Simulation summary

Formula; Symmetry; System; experimental value; Theory; Result
Li2InAlTe4; Pc; -; -; HSE06; calculated band-gap energy 2.51 eV
FeScAlCrTe6; Cm; -; -; r2SCAN+rVV10; "calculated density 5.43 g cm⁻³; decomposition energy ΔEd (compound minus competing phases) 105 meV/atom; atomisation energy per atom 3.69 eV per atom"
NbO(SeO3)F; P212121; -; -; r2SCAN+rVV10; "calculated density 4.13 g cm⁻³; decomposition energy ΔEd (compound minus competing phases) 3 meV/atom; atomisation energy per atom 5.20 eV per atom"
CaCu3O4; P4/mmm; -; -; r2SCAN+U+rVV10; "maximum local magnetic moment 0.68 μ_B; Js 0.00 T; ferromagnetic stabilization energy relative to the lowest competing magnetic order -117 meV per magnetic atom"
Ru2VO5; I41/amd; -; -; r2SCAN+U; "maximum local magnetic moment 0.52 μ_B; Js 0.12 T; abs((N_↑ − N_↓)/(N_↑ + N_↓)) at EF 100 %; ferromagnetic stabilization energy relative to the lowest competing magnetic order -6 meV per magnetic atom"
YAgTa2Te6; P-1; -; -; r2SCAN+rVV10; ΔEf -0.65 eV per atom
Zr4O; Cmce; -; -; a learned potential, quasi-harmonic to first order, on a structure that the potential relaxed and DFT didn't; "average linear thermal expansion coefficient at room temperature (machine-learning potential) 6.9 ppm/°C; mean αL (ML potential, 300–1000 K) 7.4 ppm/°C; average Grüneisen parameter at room temperature from a machine-learning potential 1.33; (∂P/∂T)_V at room temperature from a machine-learned interatomic potential 2.63 MPa/K; axial thermal expansivity along a at room temperature using a machine-learned force field 4.8 ppm/°C; linear thermal expansivity parallel to b at room temperature (machine-learned force field) 7.0 ppm/°C"
PtHfIrO6; Pmn21; -; -; r2SCAN; mean atomic volume 11.3 Å³/atom
Zn2BeWN4; I-4; -; -; r2SCAN; "shear modulus μ 85 GPa; Young's modulus 219 GPa"
Mn4SiB; P3m1; (01-12) surface; -; r2SCAN; specific surface energy 1.52 J/m2
BiFe3O6; Pc; -; -; r2SCAN+U+rVV10; "maximum local magnetic moment 3.92 μ_B; Js 0.00 T; ferromagnetic stabilization energy relative to the lowest competing magnetic order -225 meV per magnetic atom"
BaSrY2S5; Pbam; -; -; r2SCAN; calculated band-gap energy 2.15 eV
CaSe; P63/mmc; -; CaSe (NaCl type, Fm-3m): bulk modulus 49 GPa (mean cation polyhedral modulus, equals crystal's by symmetry); r2SCAN; K0 51 GPa
Nb3Si; Pnma; spin polarisation off; Nb3Si (Ti3P type, P42/n): density 7.52 g/cm³ (from lattice parameters); r2SCAN; "calculated density 7.48 g cm⁻³; atomisation energy per atom 6.49 eV per atom; DOS at the Fermi level 0.552 per eV per atom"
La2AlTaO4N2; I4/mmm; -; -; HSE06; magnetic moment per atom 0.00 μ_B/atom
Cm2ZrO5; C2/c; -; -; r2SCAN; "shear modulus μ 61 GPa; Young's modulus 161 GPa"
Cs3CdVSe5; C2/m; -; -; r2SCAN; ΔEf -1.12 eV per atom
HfMo2Mn; Cm; -; -; r2SCAN; "calculated density 10.70 g cm⁻³; decomposition energy ΔEd (compound minus competing phases) 123 meV/atom; atomisation energy per atom 5.22 eV per atom; DOS at the Fermi level 0.78 per eV per atom"
CuPd2F6; P21/c; -; -; r2SCAN+rVV10; mean atomic volume 12.8 Å³/atom
HfMoRu; Pnma; -; -; r2SCAN; ΔEf -0.14 eV per atom
Pd5C3Bi; Amm2; -; -; r2SCAN; mean atomic volume 13.9 Å³/atom
Sc2WO5; P42/m; -; -; r2SCAN; calculated band-gap energy 0.54 eV
NiZr2O5; Cmcm; -; -; r2SCAN+U; "calculated density 4.98 g cm⁻³; decomposition energy ΔEd (compound minus competing phases) 116 meV/atom"
K3Ni3Ta3SiO17; P3m1; -; -; r2SCAN; magnetic moment per atom 0.00 μ_B/atom